| Compound | Space group | Case | Method | Remark | Result | experiment |
|---|---|---|---|---|---|---|
| GaZnLa | Ima2 | - | optB88-vdW | - | DOS within ~0.2 eV of EF 0.477 states/eV per atom | - |
| InSc₂Li | Cmcm | - | DFT-r2SCAN | - | DOS within ~0.2 eV of EF 0.862 states/eV per atom | - |
| W2B | I4/mcm | -0.75% biaxial strain in the (110) plane | AM05 | - | DOS within ~0.2 eV of EF 0.574 states/eV per atom | - |
| PdCoHf₂Ge₂ | P3m1 | - | DFT-r2SCAN | - | DOS within ~0.2 eV of EF 0.456 states/eV per atom; orientationally averaged unscreened plasma frequency 2.561 eV; Drude ħω_p (ab-plane component) 2.974 eV; Drude plasma frequency for light polarized along c 1.413 eV; orientation-averaged ρλ product 24.27 10⁻¹⁶ Ω m²; resistivity–mean free path product in the basal plane 18.43 10⁻¹⁶ Ω m² | - |
| Mg2ScPd3 | P4/mmm | +3% uniaxial strain along [110], other dimensions held | DFT-HSE06 | - | DOS within ~0.2 eV of EF 0.272 states/eV per atom; E(ε) − E(0) 8.594 meV atom⁻¹; uniaxial stress (tension positive) 5.274 GPa | - |
| Zn₃Ta | P-6m2 | - | DFT-HSE06 | - | DOS within ~0.2 eV of EF 0.395 states/eV per atom; avg. Fermi velocity vF 6.280 10⁵ m/s | - |
| HgNaSb | P4/nmm | - | DFT-r2SCAN | - | DOS within ~0.2 eV of EF 0.231 states/eV per atom | - |
| FeRu₂Hf₃ | P4/mmm | - | WC | - | DOS within ~0.2 eV of EF 0.322 states/eV per atom; spin polarization ratio near the Fermi energy 33.42 %; highest spin magnetic moment among all atomic sites 0.412 Bohr magnetons | - |
| Sc4O | Pm-3m | - | DFT-HSE06 | - | DOS within ~0.2 eV of EF 1.187 states/eV per atom | - |
| Pd₃Co | P4/mmm | (001) biaxial strain, ε = +1% | DFT-PBEsol | - | DOS within ~0.2 eV of EF 1.046 states/eV per atom; avg. Fermi velocity vF 3.423 10⁵ m/s; spin polarization ratio near the Fermi energy -56.58 %; highest spin magnetic moment among all atomic sites 2.083 Bohr magnetons; average in-plane stress (tensile positive) 1.982 GPa | unstrained Pd3Co (phase not stated): ordered moment = 2 μB (for Co, neutron diffraction) |
| 2H-VTe2 | P63/mmc | - | rVV10 | - | DOS within ~0.2 eV of EF 0.332 states/eV per atom; spin polarization ratio near the Fermi energy -41.42 %; highest spin magnetic moment among all atomic sites 1.011 Bohr magnetons | - |
| Si3CGe2 | I-4m2 | -2.4% uniaxial strain along [110] | DFT-PBEsol | - | DOS within ~0.2 eV of EF 0.106 states/eV per atom; E(ε) − E(0) 3.805 meV atom⁻¹; uniaxial stress (tension positive) -2.851 GPa | - |
| In₂Rh | Fm-3m | at the lattice parameters of AuIn₂ | BEEF-vdW | - | DOS within ~0.2 eV of EF 0.688 states/eV per atom; avg. Fermi velocity vF 6.496 10⁵ m/s; orientationally averaged unscreened plasma frequency 5.801 eV; orientation-averaged ρλ product 10.79 10⁻¹⁶ Ω m² | - |
| Nb₃Ta₂TiC₃ | R3 | - | DFT-HSE06 | - | DOS within ~0.2 eV of EF 0.364 states/eV per atom | - |
| B2 InY | - | - | r2SCAN+D3(BJ) | - | DOS within ~0.2 eV of EF 0.456 states/eV per atom; avg. Fermi velocity vF 4.669 10⁵ m/s; orientationally averaged unscreened plasma frequency 3.668 eV; orientation-averaged ρλ product 23.60 10⁻¹⁶ Ω m² | - |
| GaZnTiAl | Pmmm | - | r2SCAN+D3(BJ)-ATM | - | DOS within ~0.2 eV of EF 0.272 states/eV per atom; avg. Fermi velocity vF 6.893 10⁵ m/s | - |
| MgY2Al | Fm-3m | - | DFT-PBEsol | - | DOS within ~0.2 eV of EF 0.584 states/eV per atom; avg. Fermi velocity vF 3.428 10⁵ m/s; orientationally averaged unscreened plasma frequency 2.861 eV; orientation-averaged ρλ product 22.28 10⁻¹⁶ Ω m² | - |
| PdPtCo₂Si₂ | P4mm | +0.75% uniaxial strain parallel to [110] | vdW-DF-cx | - | DOS within ~0.2 eV of EF 0.779 states/eV per atom; E(ε) − E(0) 0.523 meV atom⁻¹; uniaxial stress (tension positive) 1.755 GPa | - |
| RhTi₃ | Fm-3m | - | DFT-PBEsol | not the ground state | DOS within ~0.2 eV of EF 1.578 states/eV per atom; avg. Fermi velocity vF 2.923 10⁵ m/s; spin polarization ratio near the Fermi energy -2.45 %; Voigt–Reuss–Hill shear modulus 53.64 GPa; E_Hill 144.3 GPa; elastic stiffness constant C11 224.4 GPa | - |
| AlAg₅ | P4/mmm | +1.5% [100] uniaxial strain, lateral dimensions fixed | DFT-PBEsol | - | DOS within ~0.2 eV of EF 0.289 states/eV per atom; E(ε) − E(0) 1.968 meV atom⁻¹; uniaxial stress (tension positive) 2.263 GPa | - |
| Co₂Yb | Fd-3m | (001) biaxial strain, ε = +1% | PBEsol+SOC | 4f moments left out | DOS within ~0.2 eV of EF 1.405 states/eV per atom; highest spin magnetic moment among all atomic sites 1.358 Bohr magnetons; max. abs. orbital moment on a single atom 0.108 Bohr magnetons | - |
| AlB2-type zirconium diboride | P6/mmm | -0.8% uniaxial strain parallel to [1-100] | SCAN+rVV10 | - | DOS within ~0.2 eV of EF 0.096 states/eV per atom; E(ε) − E(0) 1.127 meV atom⁻¹; uniaxial stress (tension positive) -4.510 GPa | - |
| HfPdAgGa | F-43m | on the lattice of HfPdCuGa | r2SCAN+rVV10 | - | DOS within ~0.2 eV of EF 0.305 states/eV per atom; avg. Fermi velocity vF 5.855 10⁵ m/s | - |
| Y₂S | P4/nmm | at the lattice parameters of Sc₂S | LDA (VWN) | - | DOS within ~0.2 eV of EF 0.762 states/eV per atom | - |
| PtV₃N | Pm-3m | - | DFT-r2SCAN | - | DOS within ~0.2 eV of EF 0.875 states/eV per atom; orientationally averaged unscreened plasma frequency 4.613 eV; orientation-averaged ρλ product 7.744 10⁻¹⁶ Ω m² | - |
| ZnNiLa₂ | R3m | - | DFT (LDA) | - | DOS within ~0.2 eV of EF 1.075 states/eV per atom; avg. Fermi velocity vF 2.860 10⁵ m/s | - |
| ZnAuNiY | R3m | (0001) biaxial strain, ε = +0.75% | r2SCAN+SOC | - | DOS within ~0.2 eV of EF 0.533 states/eV per atom; avg. Fermi velocity vF 5.392 10⁵ m/s; E(ε) − E(0) 1.028 meV atom⁻¹; average in-plane stress (tensile positive) 1.186 GPa | - |
| hcp hafnium | P6₃/mmc | (10-10) biaxial strain, ε = +1% | DFT-PBEsol | - | DOS within ~0.2 eV of EF 0.834 states/eV per atom; avg. Fermi velocity vF 3.803 10⁵ m/s; orientationally averaged unscreened plasma frequency 4.157 eV; orientation-averaged ρλ product 13.86 10⁻¹⁶ Ω m²; E(ε) − E(0) 3.172 meV atom⁻¹; average in-plane stress (tensile positive) 2.198 GPa | - |
| Mo₃Ta₂Nb | Amm2 | - | BEEF-vdW | - | DOS within ~0.2 eV of EF 0.694 states/eV per atom | - |
| Pt₂TaSSe₅ | P3m1 | - | rVV10 | - | DOS within ~0.2 eV of EF 0.303 states/eV per atom | - |
| rock-salt TaC | Fm-3m | -1% biaxial strain in the (110) plane | MS-PBEl | - | DOS within ~0.2 eV of EF 0.298 states/eV per atom; avg. Fermi velocity vF 9.890 10⁵ m/s; E(ε) − E(0) 4.527 meV atom⁻¹; average in-plane stress (tensile positive) -6.774 GPa | - |
| PdCoV₆ | Pm-3 | - | DFT (LDA) | - | DOS within ~0.2 eV of EF 1.214 states/eV per atom | - |